First-principles data

Task: estimate the HSE06 hybrid DFT result for a titanium substitutional on zinc in zinc-blende ZnS (F4̄3m) (lowest-energy configuration for each charge state) (remark: not checked against measurements).
Answer: V_rel (q = 0) 7.6 Å3, rate of change of formation energy with (001) in-plane biaxial tensile strain at charge 0 -29 meV/% and ∂E_form/∂ε for [110] uniaxial loading with free lateral relaxation, tensile strain positive, charge 0 -15 meV/%

Q: What does HSE06 on r2SCAN geometries give for an O atom (neighbours Ga at 1.89 Å (which has 4 O), Zn at 1.98 Å (4 O), In at 2.13 Å (4 O), Ga at 2.18 Å (5 O); 3.51 Å from the defect) at an O vacancy holding one H (charge 0; as H on metal; the missing O was bonded to 2 In and 2 Ga; nearest metals Ga at 2.0 Å, In at 2.1 Å, Ga at 2.2 Å, In at 2.2 Å and Zn at 3.4 Å) in amorphous oxide with a metal composition of In:Ga:Zn = 2:3:1 (remark: a learned potential made the glass; it may ionize in a larger cell; this form is never the stable one in HSE06)?
A: The spin-up minus spin-down s-electron count in the atomic PAW sphere is 0.010 electrons and the p-projected spin density integrated over the atomic PAW sphere is 0.046 electrons.

Q: What does HSE06 hybrid DFT give for the complex formed by a vacant gallium site and an aluminum substitutional on gallium in IGZO (P2/m) (ordered-cation model, N↑ − N↓ equivalent to 0 μB at q = -1 and 1 μB at q = -2, q = -1 not in its lowest-energy configuration but a metastable one) (remark: one charge is never the lowest (negative U); a lower electronic state was found; such barriers missed their lab check, and real ones can be far lower)?
A: The hole capture barrier E_b (classical, CCD, initial charge state q = -2) is 0.07 eV and the Marcus barrier for hole capture in charge state -2 is 0.07 eV.

Task: estimate the r2SCAN+rVV10 result for the band of the Al-O stretch of OH2 bonded to Al (mixed with the motion of the slab's own bonds; 3 modes per cell) on AlN(0001) with three OH and one H₂O per four surface Al atoms (one adsorbate on each) (cell covering 1.0 square nanometres) (remark: the slab has an unscreened polarization field; noisy force constants).
Answer: intensity-weighted harmonic frequency ΣI_iω_i/ΣI_i 603 cm-1 and harmonic frequency with H replaced by D 592 cm-1

Task: estimate the r2SCAN meta-GGA result for the Si→Al substitution at the coincident-site-lattice interface of C54 TiSi₂(001) and body-centered cubic Ta(110) (substituting for Si 3.3 Å from the interface plane, one solute atom per 1.18 nm², matched at 6:15 surface cells, rotated by 10.7°, Ta strained by 1.6% and 0.2%, with a the shortest axis and c the longest) (remark: not checked against measurements; an idealized interface, with no sites tried inside the Ta).
Answer: segregation energy E_seg (zero: solute substituting in bulk TiSi₂, negative: bound) -0.26 eV

Q: What does transition-state theory on RPBE with r2SCAN+rVV10's prefactor give for a single Rh adatom at an A step (with a square microfacet) of Re(0001) (remark: the same calculation in r2SCAN+rVV10 missed its lab check on barriers)?
A: The intralayer hop rate per path on the terrace, 25 °C is 8200 s⁻¹, the intralayer hop rate per path on the terrace, 100 °C is 440000 s⁻¹, the intralayer hop rate per path on the terrace, 250 °C is 4.1e+07 s⁻¹ and the intralayer hop rate per path on the terrace, 400 °C is 5.1e+08 s⁻¹.

Task: estimate the DD-r2SCAN result for the complex formed by the hydrogen interstitial and a titanium substitutional on hafnium in m-hafnia (total magnetic moment 1 μB for q = -2 and 2 μB for q = -3) (remark: the pair isn't bound at some charges; the host also self-traps holes; such values missed their lab check).
Answer: vertical luminescence energy for valence-band hole capture, initial defect charge -3 4.81 eV

Q: What does CCSD(T)//ωB97X-D3(BJ) give for the gas-phase dissociation AsMe2Ph → AsMe2 + Ph (remark: not checked against measurements)?
A: The BDE at 0 K is 3.27 eV.

Task: estimate the HSE06 hybrid DFT result for the complex formed by the hydrogen interstitial and a germanium substitutional on yttrium in cubic yttria (Ia3̄) (charge -1, spin 1/2, on the Y site with 6 O at a mean 2.28 Å, about C1 symmetry, nucleus: Ge with 2 O at 1.92 to 1.93 Å, part of the defect and with the most spin) (remark: this charge is never the stable one; the isotropic part lacks core polarization).
Answer: ⁷³Ge Fermi contact hyperfine interaction 40.2 MHz and ⁷³Ge anisotropic hf coupling A_aniso (A∥ = A_iso + 2A_aniso) -30.6 MHz

Q: What does r2SCAN+rVV10//rev-vdW-DF2 give for H adatom on Ru(101̄5) precovered with 8.9 NH per nm² (1.35 nm² of surface per periodic cell) (remark: the same calculation in rev-vdW-DF2 missed its lab check on clean surfaces)?
A: The ΔE_form, H₂(g) reference is -0.58 eV and the ΔΔE_ads vs. clean surface (positive = weaker binding) is 0.17 eV.

Q: What does r2SCAN+rVV10 give for N₂H₄ on the fluorinated anatase TiO₂(101) surface, terminal F 5.2 nm⁻², bridging F 5.2 nm⁻² (not dissociated, surface concentration 0.86E14 cm-2)?
A: The total Bader charge summed over the adsorbate atoms, net of nuclear charge is 0.29 e and the adsorption-induced change in vacuum level, ΔE_vac is -0.71 eV.

Task: estimate the RPBE//r2SCAN+rVV10 result for the reaction Bi (adatom) + Si (top layer) → Bi (top layer) + Si (adatom) (an adatom's exchange into the top layer) on clean strained Si(001)-(2×1), ε_∥ = −3.0% (cell cross-section 2.22 nm² parallel to the surface) (remark: not checked against measurements).
Answer: ΔE_rxn 0.17 eV and reaction energy for forming the product at the most favorable site found 0.09 eV

Task: estimate the r2SCAN+rVV10 on rescaled rev-vdW-DF2 geometries result for subsurface chlorine occupying an interstitial position in Ta(110) (1.6 Cl/nm², most stable site at depth ≤ 2.15 Å) (remark: the same calculation in rev-vdW-DF2 missed its lab check on pure metals; a host atom moved far off its site).
Answer: formation energy of absorbed chlorine from HCl(g) with ½ H₂(g) as byproduct (negative means exothermic) 2.24 eV and E − E(Cl on surface) 4.98 eV

Task: estimate the BEEF-vdW on rev-vdW-DF2 geometries result for an ordered monolayer of the carboxylic acid C11H5F17O2 (R-COOH → RCOO* + H*, R = 1H,1H,2H,2H-perfluorodecyl, H* on a surface anion) on clean (100) facet of MgO (Γ = 3.79 molecules nm⁻², 2/cell) (remark: not checked against measurements).
Answer: reaction energy per molecule relative to the uncoated surface and gas-phase molecules (negative = favorable) -1.98 eV

Q: What does r2SCAN ΔSCF on r2SCAN+rVV10 geometries give for a Br atom (bonded to Ti, and to 2 Mo of the surface; one of 2 alike) of intact adsorbed TiBr4 on clean Mo(110) (areal coverage of 0.89 per square nanometer) (remark: not checked against measurements; partly dissociated, with a bond stretched by over 18%; at best metastable, as a reacted form is lower)?
A: The Br 3d5/2 BE shift (after adding the work function of the surface without adsorbates, reference: Br attached to Ti in TiBr₄ vapor) is -1.68 eV, the Br 3d5/2 BE shift, initial-state part (adsorbate-free surface WF added, reference: Br bonded to Ti in gas-phase TiBr₄) is 0.60 eV and the electronic relaxation part of the work-function-corrected bromine 3d5/2 XPS shift vs. Br attached to Ti in TiBr₄ vapour (Φ of the adsorbate-free surface added) is -2.28 eV.

Task: estimate the r2SCAN meta-GGA result for hafnium monocarbide (Fm3̄m) ([110] tensile deformation with full transverse and shear relaxation) (remark: past the first instability in r2SCAN).
Answer: transverse strain ε_[001] under an applied tensile strain of 17.5% -3.0 %, transverse strain ε_[001] under an applied tensile strain of 20% -3.4 %, transverse strain ε_[001] under an applied tensile strain of 22.5% -3.8 %, transverse strain ε_[001] under an applied tensile strain of 25% -4.2 %, transverse strain ε_[001] under an applied tensile strain of 27.5% -4.5 % and transverse strain ε_[001] under an applied tensile strain of 30% -4.9 %